Relaxed structures from a DFT study of Al on In's site at the P core of the 30° Shockley partial in InP (F-43m)

They can include metastable forms and reference structures, such as a clean host or a free molecule. Learned potentials proposed many of the starting structures, and made any amorphous part.

The defect in the dipole's cell (AlIn287P288), relaxed in r2SCAN:
576
Lattice="22.3452 -20.4671 0.9988 21.172 20.4671 -0.9253 0 0 16.707" pbc="T T T"
P 13.007 9.786 -0.404
In 27.553 7.226 -0.257
P 27.525 9.785 -0.258
In 15.435 10.629 -0.274
In 29.92 10.662 -0.343
P 17.888 6.371 -0.226
P 25.146 6.377 -0.196
In 20.307 7.219 -0.191
P 20.283 9.776 -0.206
In 22.697 10.626 -0.203
P 15.468 13.191 -0.247
P 22.702 13.184 -0.163
In 17.892 14.042 -0.171
In 25.108 14.035 -0.199
In 25.219 3.82 -0.136
P 17.968 16.6 -0.077
P 25.141 16.591 -0.115
In 20.392 17.47 -0.056
In 15.824 0.397 0.039
In 22.939 0.414 0.024
P 13.52 -0.641 0.149
In 27.995 -2.981 0.236
Al 13.545 -3.044 0.297
P 30.529 -7.23 0.393
P 32.976 -3.742 0.37
In 11.2 -6.521 0.481
In 32.95 -6.322 0.485
P 11.364 -3.992 0.482
P 8.762 -7.258 0.618
In 6.36 -3.006 0.738
In 35.417 -2.927 0.85
P 6.394 -0.442 0.873
In 4.061 0.47 0.995
P 42.964 -0.438 1.101
In 40.569 0.426 1.168
P 4.409 3.005 1.246
P 35.62 -0.394 1.28
In 6.86 3.835 1.306
P 6.922 6.391 1.422
In 35.925 3.887 1.518
P 9.971 -0.635 1.633
P 35.968 6.44 1.557
In 9.363 7.2 1.619
P 11.903 2.886 1.711
P 33.521 3.127 1.688
In 31.146 7.29 1.7
P 31.132 9.838 1.729
In 11.796 10.671 1.666
In 14.302 3.817 1.846
P 14.244 6.375 1.764
P 28.763 6.388 1.826
P 16.654 9.782 1.825
In 26.315 10.628 1.836
In 28.826 3.826 1.887
P 21.524 6.376 1.904
In 16.668 7.223 1.852
In 23.937 7.223 1.892
P 23.907 9.78 1.882
In 19.075 10.631 1.881
P 19.094 13.19 1.92
P 26.312 13.185 1.873
In 21.509 14.045 1.935
P 31.263 -0.455 1.978
P 19.181 2.974 1.955
P 26.426 2.969 1.957
In 21.595 3.821 1.968
P 21.572 16.603 2.029
In 23.984 17.469 1.999
P 24.173 -0.442 2.11
In 12.262 0.367 2.126
In 19.343 0.426 2.134
In 26.575 0.415 2.071
P 16.944 -0.426 2.188
P 19.53 -17.48 2.298
In 21.936 -16.617 2.251
P 22.005 -14.059 2.336
In 24.421 -13.209 2.342
In 21.993 -6.392 2.34
P 14.641 -3.799 2.285
P 21.923 -3.837 2.264
In 17.065 -2.98 2.279
In 24.338 -2.993 2.272
In 33.508 0.66 2.332
In 17.198 -13.189 2.398
P 24.444 -10.65 2.373
P 17.2 -10.633 2.427
In 19.609 -9.792 2.376
In 26.865 -9.807 2.418
P 19.582 -7.236 2.359
P 26.855 -7.248 2.387
In 14.74 -6.368 2.425
P 29.231 -3.84 2.358
In 31.652 -2.952 2.395
In 29.278 -6.397 2.462
In 10.005 -3.103 2.454
P 31.729 -10.69 2.563
In 12.375 -9.811 2.562
P 12.356 -7.26 2.606
P 34.164 -7.22 2.601
In 7.54 -6.432 2.712
In 36.599 -6.399 2.829
P 7.593 -3.882 2.764
In 7.823 0.432 2.804
P 36.66 -3.84 2.92
In 39.107 -3.007 3.018
P 2.976 -0.438 3.102
P 39.372 -0.458 3.238
In 0.587 0.437 3.162
In 36.98 0.375 3.35
P 8.138 2.93 3.376
P 37.098 2.96 3.57
In 10.603 3.706 3.738
P 10.589 6.294 3.726
In 34.773 7.273 3.662
In 32.379 3.988 3.804
P 32.344 6.517 3.793
In 13.002 7.209 3.835
P 13.007 9.783 3.773
In 29.925 10.658 3.83
In 27.556 7.236 3.915
P 27.524 9.792 3.917
In 15.432 10.635 3.903
P 15.457 13.199 3.929
P 15.528 2.971 3.974
P 30.034 2.967 3.962
In 17.954 3.818 4.029
In 25.216 3.821 4.037
P 17.889 6.374 3.953
P 25.151 6.379 3.977
In 20.309 7.223 3.987
P 20.288 9.781 3.97
In 22.703 10.634 3.973
P 22.72 13.194 4.012
In 17.882 14.042 4.01
In 25.13 14.052 3.975
In 30.121 0.387 4.106
P 22.813 2.969 4.064
P 17.947 16.6 4.113
P 25.206 16.615 4.055
In 20.368 17.465 4.126
P 27.73 -0.453 4.198
P 20.577 -0.437 4.208
In 15.662 0.427 4.24
In 22.972 0.417 4.189
P 23.132 -17.472 4.337
In 25.552 -16.611 4.342
In 20.7 -2.989 4.339
In 18.316 -16.625 4.396
P 25.629 -14.054 4.435
In 20.795 -13.207 4.43
P 23.205 -7.242 4.437
In 18.37 -6.389 4.446
P 18.29 -3.835 4.363
P 25.559 -3.847 4.38
In 13.481 -2.989 4.435
In 27.98 -2.995 4.421
P 13.225 -0.438 4.37
P 18.387 -14.061 4.474
In 28.054 -13.208 4.502
P 20.81 -10.646 4.464
P 28.091 -10.646 4.519
In 15.994 -9.78 4.518
In 23.225 -9.799 4.458
P 15.961 -7.223 4.5
In 25.625 -6.402 4.464
P 32.99 -3.731 4.544
P 13.6 -10.65 4.618
In 30.52 -9.799 4.631
P 30.533 -7.225 4.57
In 11.115 -6.358 4.67
In 32.954 -6.314 4.66
P 11.066 -3.768 4.681
P 8.734 -7.256 4.794
In 6.453 -3 4.896
In 35.458 -2.97 5.021
P 6.742 -0.439 4.997
In 4.296 0.428 5.136
In 33.594 0.654 5.131
P 42.883 -0.441 5.292
In 40.493 0.431 5.372
P 4.449 2.983 5.412
P 35.841 -0.471 5.483
In 6.887 3.817 5.463
P 6.935 6.379 5.584
In 35.952 3.897 5.676
P 35.976 6.447 5.739
In 9.369 7.199 5.784
In 11.796 10.673 5.84
P 11.845 2.883 5.928
P 33.564 3.106 5.861
P 14.231 6.36 5.947
In 31.138 7.296 5.899
P 31.126 9.84 5.911
In 14.275 3.796 6.036
In 28.813 3.829 6.029
P 28.755 6.389 5.998
In 16.659 7.217 6.028
P 16.651 9.778 5.998
In 26.311 10.62 6.014
P 19.191 2.976 6.129
P 26.416 2.968 6.13
In 21.603 3.821 6.145
P 21.527 6.376 6.079
In 23.939 7.22 6.066
P 23.903 9.776 6.058
In 19.073 10.627 6.056
P 19.098 13.186 6.091
P 26.301 13.175 6.057
In 21.512 14.045 6.105
P 31.469 -0.383 6.181
P 21.582 16.604 6.191
In 23.993 17.478 6.154
P 16.968 -0.435 6.285
P 24.144 -0.446 6.303
In 19.362 0.426 6.271
In 26.536 0.413 6.272
In 21.922 -16.613 6.43
P 21.909 -3.837 6.444
P 19.512 -17.476 6.476
P 21.999 -14.055 6.514
In 24.413 -13.198 6.521
P 24.444 -10.64 6.55
P 19.573 -7.231 6.541
In 21.986 -6.392 6.521
P 14.702 -3.851 6.516
P 29.256 -3.817 6.532
In 17.096 -2.988 6.453
In 24.326 -2.997 6.451
In 17.203 -13.179 6.572
P 17.195 -10.622 6.605
In 19.606 -9.787 6.556
In 26.868 -9.797 6.598
P 26.864 -7.236 6.564
In 14.755 -6.405 6.601
In 29.29 -6.38 6.638
In 31.68 -2.908 6.57
In 12.107 0.4 6.566
P 31.732 -10.692 6.736
In 12.373 -9.824 6.7
P 12.359 -7.276 6.696
P 34.162 -7.22 6.778
In 7.529 -6.451 6.903
In 9.933 -3.101 6.912
In 36.597 -6.402 7.018
P 7.535 -3.903 6.995
P 36.649 -3.845 7.128
In 39.089 -2.992 7.208
P 3.009 -0.426 7.189
In 7.685 0.448 7.23
In 0.612 0.437 7.278
P 39.312 -0.44 7.462
In 36.919 0.455 7.605
P 8.093 2.966 7.58
P 9.935 -0.629 7.742
P 37.099 3.011 7.76
In 34.759 7.282 7.839
In 10.564 3.742 7.944
P 10.578 6.32 7.909
P 13.008 9.79 7.95
In 32.364 3.902 7.952
P 32.351 6.457 7.96
In 12.998 7.217 8.013
In 29.907 10.641 8.011
P 15.556 2.977 8.146
P 29.997 2.999 8.128
P 17.895 6.389 8.128
In 27.549 7.216 8.097
P 20.286 9.783 8.147
P 27.512 9.773 8.095
In 15.437 10.632 8.08
P 15.469 13.193 8.106
In 30.176 0.451 8.211
P 22.81 2.967 8.245
In 17.969 3.838 8.2
In 25.217 3.816 8.219
P 25.142 6.372 8.158
In 20.315 7.228 8.162
In 22.699 10.629 8.151
P 22.701 13.185 8.191
In 17.894 14.044 8.183
In 25.107 14.035 8.154
P 25.136 16.591 8.239
P 27.781 -0.437 8.344
P 17.971 16.601 8.277
In 20.396 17.47 8.298
P 20.532 -0.432 8.395
In 15.861 0.444 8.391
In 22.937 0.413 8.378
P 23.14 -17.473 8.501
In 25.563 -16.613 8.499
In 20.694 -2.984 8.525
P 13.525 -0.481 8.496
In 18.328 -16.611 8.582
P 25.633 -14.056 8.6
In 20.796 -13.2 8.61
P 20.813 -10.641 8.64
In 23.228 -9.795 8.637
P 23.209 -7.237 8.613
In 18.358 -6.386 8.629
In 25.629 -6.394 8.639
P 18.285 -3.83 8.562
P 25.566 -3.838 8.554
In 13.551 -3.036 8.648
In 27.99 -2.982 8.589
P 18.388 -14.048 8.653
In 28.062 -13.222 8.669
P 28.093 -10.657 8.692
In 15.981 -9.788 8.704
P 15.948 -7.23 8.7
P 30.53 -7.232 8.746
P 32.976 -3.743 8.723
P 13.572 -10.627 8.798
In 30.52 -9.806 8.805
In 11.176 -6.57 8.836
In 32.95 -6.323 8.839
P 11.23 -4.054 8.844
P 8.737 -7.284 8.972
In 6.352 -3.006 9.091
In 35.417 -2.927 9.203
P 6.397 -0.442 9.226
In 4.063 0.47 9.348
P 42.965 -0.438 9.454
In 40.57 0.427 9.521
P 35.62 -0.394 9.633
P 4.41 3.005 9.6
In 6.862 3.833 9.66
P 6.924 6.389 9.776
In 35.925 3.888 9.871
P 35.967 6.441 9.911
P 9.979 -0.639 9.984
P 33.52 3.128 10.042
In 9.363 7.201 9.975
In 11.797 10.671 10.021
P 11.895 2.917 10.075
P 14.245 6.383 10.12
In 31.145 7.285 10.055
P 31.129 9.832 10.082
In 14.304 3.826 10.201
In 28.825 3.823 10.241
P 28.761 6.384 10.18
In 16.67 7.229 10.207
In 23.936 7.222 10.246
P 16.655 9.787 10.179
P 23.904 9.779 10.236
In 19.076 10.634 10.235
In 26.312 10.625 10.191
P 26.307 13.182 10.228
P 31.263 -0.455 10.332
P 19.182 2.976 10.309
P 26.425 2.967 10.311
In 21.596 3.821 10.323
P 21.524 6.376 10.258
P 19.095 13.192 10.274
In 21.51 14.046 10.29
In 26.573 0.413 10.426
P 21.575 16.604 10.384
In 23.988 17.468 10.357
P 16.945 -0.427 10.541
P 24.171 -0.443 10.465
In 12.247 0.406 10.501
In 19.345 0.427 10.489
P 19.53 -17.479 10.65
In 21.936 -16.617 10.603
P 21.913 -3.835 10.624
In 24.331 -2.994 10.627
P 22.005 -14.058 10.688
In 24.421 -13.209 10.694
P 24.443 -10.65 10.725
In 19.604 -9.788 10.731
P 19.575 -7.232 10.716
P 26.854 -7.248 10.739
In 21.989 -6.39 10.695
P 29.23 -3.841 10.71
In 17.095 -2.98 10.659
In 31.651 -2.952 10.747
In 33.508 0.661 10.686
In 17.196 -13.182 10.753
P 17.193 -10.625 10.786
In 26.865 -9.806 10.771
In 14.749 -6.398 10.805
In 29.278 -6.398 10.814
P 14.7 -3.841 10.784
In 9.969 -3.104 10.827
P 31.73 -10.69 10.918
In 12.373 -9.819 10.919
P 12.355 -7.269 10.961
P 34.165 -7.22 10.955
In 7.534 -6.436 11.068
P 7.566 -3.884 11.129
In 36.6 -6.399 11.182
In 7.827 0.43 11.157
P 36.661 -3.839 11.273
In 39.109 -3.007 11.371
P 2.978 -0.438 11.455
In 0.588 0.437 11.516
P 39.372 -0.457 11.59
In 36.98 0.375 11.703
P 8.139 2.929 11.733
P 37.098 2.96 11.924
In 34.773 7.272 12.018
In 10.599 3.712 12.109
P 10.588 6.299 12.087
P 32.344 6.517 12.148
P 13.007 9.783 12.129
In 32.378 3.987 12.159
In 13.002 7.209 12.192
In 29.925 10.657 12.183
P 15.526 2.969 12.327
P 30.034 2.967 12.317
P 17.888 6.374 12.307
P 25.15 6.378 12.332
In 20.308 7.222 12.341
In 27.555 7.235 12.269
P 20.288 9.781 12.324
P 27.524 9.792 12.271
In 15.432 10.636 12.258
In 22.703 10.633 12.329
P 15.457 13.199 12.284
In 25.13 14.052 12.332
P 22.812 2.968 12.419
In 17.953 3.817 12.382
In 25.215 3.821 12.391
P 22.72 13.194 12.367
In 17.883 14.042 12.365
P 25.207 16.615 12.418
In 22.971 0.416 12.544
In 30.121 0.387 12.46
P 17.948 16.6 12.467
In 20.369 17.465 12.48
P 27.73 -0.453 12.551
P 20.576 -0.438 12.565
In 15.66 0.425 12.592
P 23.132 -17.472 12.69
In 18.316 -16.625 12.748
In 25.552 -16.611 12.695
P 25.56 -3.847 12.732
In 20.699 -2.99 12.71
P 13.224 -0.441 12.728
P 18.387 -14.061 12.825
P 25.629 -14.054 12.788
In 20.795 -13.207 12.783
P 20.81 -10.646 12.816
In 23.225 -9.8 12.81
P 23.205 -7.242 12.789
In 18.369 -6.389 12.808
In 25.625 -6.402 12.816
P 18.29 -3.836 12.754
In 27.981 -2.996 12.773
In 28.054 -13.208 12.855
P 28.091 -10.646 12.871
In 15.993 -9.78 12.888
P 15.96 -7.222 12.891
P 30.533 -7.225 12.923
P 32.99 -3.731 12.897
In 13.479 -2.99 12.873
P 13.599 -10.651 12.976
In 30.52 -9.798 12.985
In 11.113 -6.36 13.022
In 32.954 -6.314 13.014
P 11.06 -3.769 13.039
P 8.732 -7.257 13.147
In 6.455 -3 13.269
In 35.458 -2.97 13.374
P 6.741 -0.438 13.351
In 4.296 0.428 13.49
In 33.594 0.653 13.484
P 42.884 -0.442 13.645
In 40.493 0.43 13.725
P 35.841 -0.471 13.836
P 4.447 2.983 13.766
In 6.885 3.818 13.817
P 6.934 6.38 13.938
In 35.952 3.896 14.03
P 35.977 6.446 14.093
In 9.367 7.201 14.143
P 33.565 3.105 14.215
In 11.796 10.673 14.195
P 11.849 2.856 14.29
P 14.23 6.351 14.302
In 31.139 7.3 14.254
P 31.128 9.844 14.264
In 14.271 3.785 14.392
In 28.813 3.831 14.383
P 21.526 6.374 14.433
P 28.757 6.392 14.352
In 16.656 7.212 14.383
In 23.938 7.22 14.42
P 16.65 9.773 14.352
P 23.905 9.777 14.413
In 19.072 10.624 14.41
In 26.314 10.622 14.369
P 19.097 13.184 14.446
P 26.306 13.178 14.412
P 31.47 -0.383 14.534
P 19.186 2.972 14.483
P 26.417 2.97 14.484
In 21.599 3.819 14.499
In 21.511 14.044 14.46
P 21.58 16.603 14.547
In 23.991 17.478 14.511
P 16.962 -0.439 14.638
In 19.357 0.422 14.626
In 26.537 0.415 14.626
P 24.146 -0.446 14.657
P 19.512 -17.477 14.828
In 21.922 -16.614 14.783
P 21.92 -3.839 14.804
In 17.061 -2.99 14.833
In 24.334 -2.996 14.806
P 21.999 -14.056 14.866
In 17.205 -13.185 14.927
In 24.413 -13.198 14.873
P 24.445 -10.641 14.902
In 19.61 -9.791 14.911
P 19.579 -7.235 14.897
P 26.865 -7.236 14.916
In 21.991 -6.394 14.876
P 29.258 -3.817 14.884
In 31.681 -2.907 14.924
In 12.12 0.362 14.94
P 17.201 -10.63 14.964
In 26.868 -9.797 14.951
In 14.744 -6.376 14.982
In 29.29 -6.38 14.991
P 14.64 -3.809 15.016
P 31.73 -10.69 15.091
In 12.374 -9.82 15.056
P 12.358 -7.271 15.05
P 34.162 -7.22 15.132
In 7.534 -6.447 15.259
In 9.968 -3.098 15.283
In 36.596 -6.402 15.372
P 7.563 -3.9 15.36
P 36.648 -3.845 15.481
P 3.007 -0.426 15.543
In 39.087 -2.993 15.561
In 0.611 0.437 15.632
In 7.678 0.452 15.584
P 39.312 -0.441 15.815
P 8.092 2.968 15.934
In 36.919 0.454 15.958
P 9.927 -0.622 16.1
P 37.099 3.009 16.114
In 34.76 7.283 16.193
In 10.568 3.733 16.296
In 32.364 3.904 16.306
P 10.578 6.313 16.263
P 32.352 6.459 16.313
In 12.997 7.213 16.366
P 15.538 2.939 16.5
P 29.998 3.001 16.481
In 30.177 0.452 16.564
P 22.812 2.968 16.599
In 17.953 3.815 16.554
P 20.533 -0.432 16.749
P 27.783 -0.436 16.697
P 23.139 -17.473 16.855
In 18.329 -16.616 16.935
In 25.561 -16.613 16.853
P 18.292 -3.832 16.914
P 25.573 -3.838 16.907
In 20.698 -2.984 16.878
P 18.391 -14.054 17.006
P 25.632 -14.056 16.953
In 20.799 -13.204 16.964
In 28.06 -13.221 17.022
P 28.092 -10.656 17.046
P 20.818 -10.645 16.994
In 23.231 -9.797 16.99
P 23.214 -7.24 16.967
In 18.362 -6.388 16.983
In 25.633 -6.394 16.992
In 15.983 -9.791 17.058
P 15.955 -7.235 17.054
P 13.574 -10.626 17.152
In 30.519 -9.804 17.16
